First-principles data

ωB97M-V/C-PCM//B3LYP-D4 gives Si-N bond cleavage in SiF$_{3}$-N(SiH$_{3}$)$_{2}$ (silicon nitride cluster model) by CH3COOH in water (3 additional explicit H₂O, etchant at 1 mol L⁻¹, alternative pathway (associative) rather than the lowest found) (remark: this method missed its lab check; rough, as a constrained structure stands in for a saddle; ωB97M-V's Si-N barriers are far below those from measured etch rates) a ΔG‡(25 °C, largest rise from reactants or any earlier minimum) of 55.7 kJ/mol.
HSE06 predicts that the Hf$_{Al}$–Ti$_{Al}$ center in AlN (charge +1, spin 1/2, about Cs symmetry, nucleus: Al with 4 N at 1.87 to 1.91 Å, 2.96 Å from the atom with the most spin, mean of 2 alike) has an e²qQ/h of ²⁷Al of 3.61 MHz, an EFG asymmetry (V$_{xx}$ − V$_{yy}$)/V$_{zz}$ of 0.83 and a net spin within the atom's Voronoi cell of 0.003 electrons.
ωB97X-D3(BJ) gives the product complex of the gas-phase ligand exchange Pt(MeCp)(CH3)3 + SiH(CH3)3 → PtH(MeCp)(CH3)2 + Si(CH3)4 (singlet state) a d(Pt–C) for the bond broken by the reaction of 4.24 Å, a MBO of the Pt–C bond that breaks in the reaction of 0.00, a d(Si–H) for the bond broken by the reaction of 3.58 Å, a MBO of the Si–H bond that breaks in the reaction of 0.00, a Pt–H separation for the bond created by the reaction of 1.54 Å and a Mayer bond order of the new Pt–H bond made by the reaction of 0.87.
r²SCAN predicts that an In vacancy with added 3 H near the interface of amorphous HfO2 on amorphous In2O3 (3.0 Å into the amorphous In2O3 from interface 1) (remark: one site in one model; one charge is only metastable; the glass itself may hold the carrier; the same calculation in HSE06 missed its lab check) has a (+2/+1) charge transition level above the VBM of amorphous In$_{2}$O$_{3}$ of 1.15 eV.
ωB97M-V/SMD//B3LYP-D4 gives the second transition state in the aqueous cleavage of the Si-C bond of Si(OH)2-CH2 in the ring Si(OH)2CH2(SiH2CH2) (a cluster model of SiC or SiCO) by HF (3 further explicit waters, etchant at 1 mol/L, associative path; at this point: Si-C breaks and 2 H transfers) a Wiberg index of the scissile Si–C bond to the leaving group of 0.25, a partial charge on the central Si from IAO population analysis of 1.80 e and a q$_{IAO}$(leaving C) of -1.23 e.
r2SCAN-D4//ωB97X-D3(BJ) predicts that the gas-phase dissociative ionization e⁻ + La(OH)(OEt)2 → La(OEt)2⁺ + OH + 2 e⁻ (remark: not checked against measurements) has a thermochemical threshold E$_{th}$(0 K) of 9.70 eV.
r2SCAN+rVV10 predicts that the band of the scissor of SiH2 bonded to three Ir (one mode per cell) at the reacting site before the step SiH3* → SiH2* + H* (earlier: SiH4 dissociates at its bond to H) on bare Ir(111) (1.0 nm² cell) (remark: such values missed their lab check in r2SCAN+rVV10; one H had left the Si atom beforehand, which the equation doesn't show) has a harmonic frequency of 945 cm^-1 and a harmonic band position after H → D exchange of 683 cm^-1.
LAK on r2SCAN geometries gives an O atom (bonded to 1 In, 1 Ga and 2 Zn; 3.31 Å from the defect) at interstitial H (charge -1; as a hydroxyl; nearest metals Zn at 2.7 Å, In at 2.7 Å, In at 3.1 Å, Zn at 3.2 Å and Ga at 3.3 Å) in amorphous phase of In-Ga-Zn-O with 1:4:1 cation stoichiometry (remark: such values missed their lab check; a learned potential made the glass; metals trap two of the electrons, and in HSE06 such forms are almost never as stable as charge +1) a ¹⁷O C_Q of 2.26 MHz.